Computed values

According to TPSS, MnCo in P-6m2 (-1.5% uniaxial strain along [0001]) has an electronic DOS in a window of about ±0.2 eV centered on the Fermi energy of 1.271 states/eV per atom and an average v_F of 3.195 10⁵ m/s.